Simulation summary

ScZr2N3 (Immm), (010) surface by r2SCAN meta-GGA => work function 1.93 eV
Fe2CoAl (Immm, #71), (112) surface plane by r2SCAN meta-GGA => work function 4.74 eV
ErCd4 (Imma, #74), (105) surface plane by r2SCAN meta-GGA => work function 3.88 eV
ZnAl3 (Pm-3m), (111) surface by r2SCAN meta-GGA => work function 4.00 eV